First-principles data

Compound & Symmetry & Theory & Enthalpy of formation [eV/atom] \\
\hline
hexagonal thorium rhodium arsenide ThRh6As4 & P-6m2 & PBEsol & -0.7 \\